Formula & Space group & System & Theory & Remark & Result \\
\hline
B8 BaO & - & nickel dopant on a barium site (Ni_Ba) & r2SCAN with HSE06 band edges & - & zero phonon line (hole capture at charge -1) 2.26 eV; relaxation energy (hole capture at charge -1) 1.27 eV; emission peak if radiative (hole capture at charge -1) 0.98 eV; emission width at 300 K (hole capture at charge -1) 0.64 eV \\
gamma2-Mn5Al8 & R3m & (02-21) surface, ending in Mn over 2 Al (out of 3 Al) and 2 Al & r2SCAN & - & work function 4.3 eV \\
Hf2NiP & P21/m & (10-1) surface, ending in 2 Hf over NiP & r2SCAN & - & work function 3.1 eV \\
Al1 La3 Mn1 S7(10-10) slab & P63, #173 & terminated by half a layer of Mn, with S beneath & r2SCAN & - & calculated gap at face 2.02 eV \\
Bi3 La1 Se6 & P21/m, #11 & bismuth antisite on the selenium site (Bi_Se), site multiplicity 2, Wyckoff letter e, coordinates 0.57 0.25 0.4 & r2SCAN+rVV10 with HSE06 band edges & further charges may be stable & emission width at 300 K (electron capture at charge 0) 0.27 eV \\
Hf1 O3 Sr1(110) slab & Cmcm, #63 & terminated by 2 O, with O beneath, from the bulk band edges & r2SCAN & - & electron affinity 1.9 eV \\
Ga1 N3 Sr3 & P63/m, #176 & nitrogen antisite on the gallium site (N_Ga), defect formation energy minimized over growth conditions & r2SCAN with HSE06 band edges & - & formation energy with Fermi level in mid gap 2.06 eV \\
AgGaTe2 & I-42d & Mg on Ga's site, in the growth that favours it most & r2SCAN+rVV10 with HSE06 band edges & - & formation energy with Fermi level in mid gap 0.17 eV \\
Au1 Ba1 Pt1 Sn2(100) slab & P4/nmm, #129 & Au1 Ba1 Pt1 Sn2-terminated, with Au1 Ba1 Pt1 Sn2 beneath & r2SCAN & - & surface energy 0.8 J/m2 \\
C6H2Cl3OTl(10-1) slab & C2/c, #15 & H-terminated, with Cl beneath & r2SCAN+rVV10 & - & calculated gap at face 2.74 eV \\
AlN & - & Ru migration by the interstitial mechanism, wurtzite, charge +2 & HSE06 & this method missed its lab check & migration barrier (within the (0 0 1) plane) 3.46 eV \\
cubic GaSb & - & beryllium-vacancy pair (Be_Ga–V_Sb) & HSE06 & shallow levels aren't counted & highest stable charge 2 e \\
Cu3 Mn1 S4(112) slab & I-42m, #121 & terminated by 3.5 S (out of 4 S), with Cu3Mn beneath & r2SCAN & - & work function 6.1 eV \\
O8 P2 Rb1 V1 & P21/c, #14 & hole trapped by its own lattice distortion & r2SCAN & - & trapping energy 0.81 eV; level above valence band 1.98 eV; distortion energy 1.17 eV; hopping barrier 0.27 eV \\
Ce1 Pd2 Si2 & I4/mmm, #139 & dilute-limit Ga incorporation & r2SCAN & it replaces Si & heat of solution at saturation -0.19 eV; change of volume 3.4 Å³ per solute atom \\
anatase TiO2 & I41/amd & Nb on Ti's site next to a vacancy of O & HSE06 & - & net spin moment (charge +3) 0 μB \\
O12 Sc6 Te1 & R-3, #148 & vacancy on the scandium sublattice (V_Sc), defect formation energy minimized over growth conditions & r2SCAN with HSE06 band edges & further charges may be stable & formation energy with Fermi level in mid gap 3.00 eV \\
Ba4PN & P2/m & - & r2SCAN+rVV10 & - & layer spacing in the crystal 7.80 Å; shortest contact between layers 5.14 Å \\
As5 Co5 Ta4 & I-4, #82 & vacancy on the tantalum sublattice (V_Ta) & r2SCAN with HSE06 band edges & - & transition level above valence band (-1/-2) 1.13 eV; transition level below conduction band (-1/-2) 0.76 eV; transition level above valence band (-2/-3) 1.64 eV; transition level below conduction band (-2/-3) 0.24 eV \\
Al1 Pd2 Sb1 Ti2 & I-42d, #122 & vacancy on the antimony sublattice (V_Sb) & r2SCAN with HSE06 band edges & - & zero phonon line (hole capture at charge 0) 0.54 eV; relaxation energy (hole capture at charge 0) 0.06 eV; emission peak if radiative (hole capture at charge 0) 0.48 eV; emission width at 300 K (hole capture at charge 0) 0.13 eV \\
ordered MgTe0.75S0.25 & Pmn21, #31 & terbium dopant on a magnesium site (Tb_Mg), 4b site (0.23, 0.68, 0.0) & r2SCAN+rVV10 with HSE06 band edges & further charges may be stable; 4f levels left out & transition level above valence band (+1/0) 2.62 eV; transition level below conduction band (+1/0) 0.72 eV \\
Au1 Cu1 F4(100) slab & P-1, #2 & terminated by half a layer of Cu, with F beneath & r2SCAN & - & moment within spheres of topmost atoms (Cu) 0.65 μB; moment within spheres of topmost atoms (Au) 0.51 μB \\
O3 Sr1 V1(010) slab & P21/m, #11 & O3 Sr1 V1-terminated, with O3 Sr1 V1 beneath, from the bulk band edges & HSE06 & - & ionization energy 4.6 eV \\
β-Ga2O3 & - & migration of the silver interstitial, 1+ charge state & HSE06 & this method missed its lab check & migration barrier (along [0 1 0]) 0.08 eV \\
alpha-Zn3V2O8(110) slab & - & O-terminated, with half a layer of O and ZnVO beneath, from the bulk band edges & HSE06 & - & electron affinity 4.5 eV \\
Pt2B & Pnnm & (100) surface, ending in half a plane of Pt over B & r2SCAN & - & outer atoms move out from slab middle (Pt) -0.24 Å \\
Ir1 Si1 Y1(100) slab & Pnma, #62 & terminated by 2 Y, with Ir beneath and, on the other side, Ir-terminated, with Si beneath & r2SCAN & - & mean surface energy 1.88 J/m²; mean tensile surface stress averaged over directions 2.4 N/m \\
ordered Hf0.5Zr0.5O2 & Pc, #7 & tungsten-yttrium pair (W_Hf–Y_Zr), ordered alloy structure & PBE0 & - & binding energy (positive if they attract) (W_Hf(+2) + Y_Zr(-1) → W_Hf–Y_Zr(+1)) 0.50 eV; binding energy (positive if they attract) (W_Hf(+1) + Y_Zr(-1) → W_Hf–Y_Zr(0)) 0.37 eV; binding energy (positive if they attract) (W_Hf(0) + Y_Zr(-1) → W_Hf–Y_Zr(-1)) 0.11 eV; binding energy (positive if they attract) (W_Hf(-1) + Y_Zr(-1) → W_Hf–Y_Zr(-2)) -0.12 eV; binding energy (positive if they attract) (W_Hf(-2) + Y_Zr(-1) → W_Hf–Y_Zr(-3)) -0.13 eV \\
low quartz (SiO2) & - & vacancy-hydrogen pair (V_Si–H_i) & HSE06 & - & transition level above valence band (+1/0) 2.35 eV; transition level below conduction band (+1/0) 5.44 eV \\
Ca1 Ga2 S4 & Fddd, #70 & vacancy on the calcium sublattice (V_Ca), 8b site (0.12, 0.12, 0.62) & r2SCAN with HSE06 band edges & further charges may be stable & emission width at 300 K (electron capture at charge +2) 0.61 eV \\
Ca1 Cu2 O4(001) slab & Pmna, #53 & terminated by half a layer of O, with Cu beneath & r2SCAN & - & surface energy 0.9 J/m2 \\
C3 N6 Sc2 & R-3c, #167 & lithium interstitial (Li_i), μi fixed by the host's decomposition phases & r2SCAN with HSE06 band edges & further charges may be stable & formation energy with Fermi level in mid gap -0.06 eV \\